Simulation summary

Task: estimate the r2SCAN with spin–orbit coupling result for Lu2W3O12 (C2/c, no. 15).
Answer: VB spin splitting 0.00 meV, spin-splitting parameter α of the valence band 0.00 eV Å, conduction band spin-splitting energy 0.00 meV and SOC-induced spin-splitting parameter α (conduction band) 0.00 eV Å

Q: What does r2SCAN with spin–orbit coupling give for Cd2ZnSnF8 (Cmmm, no. 65)?
A: The VB spin splitting is 0.00 meV, the spin-splitting parameter α of the valence band is 0.00 eV Å, the conduction band spin-splitting energy is 0.00 meV and the SOC-induced spin-splitting parameter α (conduction band) is 0.00 eV Å.

Q: What does r2SCAN with spin–orbit coupling give for CdHfSiO5 (C2/c, no. 15)?
A: The VB spin splitting is 0.00 meV, the spin-splitting parameter α of the valence band is 0.00 eV Å, the conduction band spin-splitting energy is 0.00 meV and the SOC-induced spin-splitting parameter α (conduction band) is 0.00 eV Å.

Q: What does r2SCAN with spin–orbit coupling give for C18H15N3O (P2_1, no. 4)?
A: The VB spin splitting is 0.00 meV and the conduction band spin-splitting energy is 0.00 meV.

Task: estimate the r2SCAN with spin–orbit coupling result for marcasite-type RuTe2 (Pnnm, no. 58).
Answer: VB spin splitting 0.00 meV, spin-splitting parameter α of the valence band 0.00 eV Å, conduction band spin-splitting energy 0.00 meV and SOC-induced spin-splitting parameter α (conduction band) 0.00 eV Å

Q: What does r2SCAN with spin–orbit coupling give for Ba2GeS5 (Cm, no. 8)?
A: The VB spin splitting is 11 meV and the conduction band spin-splitting energy is 4 meV.

Task: estimate the r2SCAN with spin–orbit coupling result for Li2BeB2O5 (C2/c, no. 15).
Answer: VB spin splitting 0.00 meV, spin-splitting parameter α of the valence band 0.00 eV Å, conduction band spin-splitting energy 0.00 meV and SOC-induced spin-splitting parameter α (conduction band) 0.00 eV Å

Q: What does r2SCAN with spin–orbit coupling give for Rb3I2Cl (P-3m1, no. 164)?
A: The VB spin splitting is 0.00 meV, the spin-splitting parameter α of the valence band is 0.00 eV Å, the conduction band spin-splitting energy is 0.00 meV and the SOC-induced spin-splitting parameter α (conduction band) is 0.00 eV Å.

Q: What does r2SCAN with spin–orbit coupling give for Ca2HgAsP (Cmc2_1, no. 36)?
A: The VB spin splitting is 0.00 meV, the spin-splitting parameter α of the valence band is 0.24 eV Å, the conduction band spin-splitting energy is 0.00 meV and the SOC-induced spin-splitting parameter α (conduction band) is 0.16 eV Å.

Task: estimate the r2SCAN with spin–orbit coupling result for C4H10ClNO3 (P2_1, no. 4).
Answer: VB spin splitting 4 meV and conduction band spin-splitting energy 0.00 meV

Task: estimate the r2SCAN with spin–orbit coupling result for CsRbGa2Br8 (R-3, no. 148).
Answer: VB spin splitting 0.00 meV, spin-splitting parameter α of the valence band 0.00 eV Å, conduction band spin-splitting energy 0.00 meV and SOC-induced spin-splitting parameter α (conduction band) 0.00 eV Å

Task: estimate the r2SCAN with spin–orbit coupling result for Ca11GaSb9 (Iba2).
Answer: VB spin splitting 5 meV, spin-splitting parameter α of the valence band 0.07 eV Å and conduction band spin-splitting energy 5 meV

Q: What does r2SCAN with spin–orbit coupling give for Na3AlV2O8 (P-3m1, no. 164)?
A: The VB spin splitting is 0.00 meV, the spin-splitting parameter α of the valence band is 0.00 eV Å, the conduction band spin-splitting energy is 0.00 meV and the SOC-induced spin-splitting parameter α (conduction band) is 0.00 eV Å.

Task: estimate the r2SCAN with spin–orbit coupling result for RbCdCl3 (Pnma, no. 62).
Answer: VB spin splitting 0.00 meV, spin-splitting parameter α of the valence band 0.00 eV Å, conduction band spin-splitting energy 0.00 meV and SOC-induced spin-splitting parameter α (conduction band) 0.00 eV Å

Task: estimate the r2SCAN with spin–orbit coupling result for CsBSe3 (P2_1/c, no. 14).
Answer: VB spin splitting 0.00 meV, spin-splitting parameter α of the valence band 0.00 eV Å, conduction band spin-splitting energy 0.00 meV and SOC-induced spin-splitting parameter α (conduction band) 0.00 eV Å

Q: What does r2SCAN with spin–orbit coupling give for LiSrN (P4_2/mmc, no. 131)?
A: The VB spin splitting is 0.00 meV, the spin-splitting parameter α of the valence band is 0.00 eV Å, the conduction band spin-splitting energy is 0.00 meV and the SOC-induced spin-splitting parameter α (conduction band) is 0.00 eV Å.